Simulation summary

crystal  symmetry  functional  density of states within about 0.2 eV of the Fermi energy [states/eV per atom]
Hf2RhZn3  P4mm, #99  DFT (PBEsol)  0.666